DFT results

When ScSnO2 (R-3m) is calculated with DFT-PBEsol, the ρ(300 K) for 8 nm × 8 nm wire is 17.4 μΩ cm.

When A15 V<sub>3</sub>As (Pm-3n, cubic) is calculated with DFT-PBEsol, the ρ(300 K) for 8 nm × 8 nm wire is 83.1 μΩ cm.

When Sc<sub>5</sub>GeSe<sub>5</sub> (C2/m, monoclinic) is calculated with DFT-PBEsol, the ρ(300 K) for 8 nm × 8 nm wire is 44.5 μΩ cm.

When HfTa<sub>3</sub>C<sub>4</sub> (Pm-3m, cubic) is calculated with DFT-PBEsol, the ρ(300 K) for 8 nm × 8 nm wire is 21.0 μΩ cm.

We ran DFT-PBEsol on Ca<sub>3</sub>ZnO (I4/mcm, tetragonal) and found that its ρ(300 K) for 8 nm × 8 nm wire is 61.8 μΩ cm.

We ran DFT-PBEsol on Ba<sub>2</sub>Rh<sub>2</sub>Sn (Immm, orthorhombic) and found that its ρ(300 K) for 8 nm × 8 nm wire is 74.0 μΩ cm.

We ran DFT-PBEsol on Ba<sub>2</sub>NiSi<sub>3</sub> (P-62m, hexagonal) and found that its ρ(300 K) for 8 nm × 8 nm wire is 30.2 μΩ cm.

When Ba<sub>3</sub>Pt<sub>7</sub>B<sub>2</sub> (R-3m, rhombohedral) is calculated with DFT-PBEsol, the ρ(300 K) for 8 nm × 8 nm wire is 30.1 μΩ cm.

When La7Ni3 (P63mc) is calculated with DFT-PBEsol, the ρ(300 K) for 8 nm × 8 nm wire is 237.6 μΩ cm.

We ran DFT-PBEsol on rock-salt HfN (Fm-3m) and found that its ρ(300 K) for 8 nm × 8 nm wire is 16.9 μΩ cm.

When Y<sub>3</sub>Mg<sub>2</sub>Ru (P4/mmm, tetragonal) is calculated with DFT-PBEsol, the ρ(300 K) for 8 nm × 8 nm wire is 57.6 μΩ cm.

When SrHg<sub>2</sub>In<sub>2</sub> (I4/mmm, tetragonal) is calculated with DFT-PBEsol, the ρ(300 K) for 8 nm × 8 nm wire is 30.0 μΩ cm.

When Mg<sub>2</sub>Ga (P-62c, hexagonal) is calculated with DFT-PBEsol, the ρ(300 K) for 8 nm × 8 nm wire is 44.2 μΩ cm.

When cubic Laves phase LaNi<sub>2</sub> is calculated with DFT-PBEsol, the ρ(300 K) for 8 nm × 8 nm wire is 39.2 μΩ cm.

We ran DFT-PBEsol on Zr<sub>3</sub>C<sub>2</sub>N (P-3m1, trigonal) and found that its ρ(300 K) for 8 nm × 8 nm wire is 27.6 μΩ cm.

We ran DFT-PBEsol on SrNiAl<sub>4</sub> (Cmcm, orthorhombic) and found that its ρ(300 K) for 8 nm × 8 nm wire is 19.5 μΩ cm.

We ran DFT-PBEsol on La4N3F (Pm-3m) and found that its ρ(300 K) for 8 nm × 8 nm wire is 53.0 μΩ cm.

When LaCuSi (P63/mmc) is calculated with DFT-PBEsol, the ρ(300 K) for 8 nm × 8 nm wire is 61.3 μΩ cm.

When VMo<sub>2</sub>C<sub>2</sub> (R-3m, rhombohedral) is calculated with DFT-PBEsol, the ρ(300 K) for 8 nm × 8 nm wire is 28.9 μΩ cm.

We ran DFT-PBEsol on La<sub>3</sub>Pt<sub>4</sub> (R-3, rhombohedral) and found that its ρ(300 K) for 8 nm × 8 nm wire is 64.9 μΩ cm.

We ran DFT-PBEsol on cubic ZrN and found that its ρ(300 K) for 8 nm × 8 nm wire is 17.1 μΩ cm.

When TiMoTc<sub>2</sub> (Fm-3m, cubic) is calculated with DFT-PBEsol, the ρ(300 K) for 8 nm × 8 nm wire is 32.0 μΩ cm.

When Y6IrS5 (C2/m) is calculated with DFT-PBEsol, the ρ(300 K) for 8 nm × 8 nm wire is 91.1 μΩ cm.

We ran DFT-PBEsol on Hf2B3 (Cmcm) and found that its ρ(300 K) for 8 nm × 8 nm wire is 20.7 μΩ cm.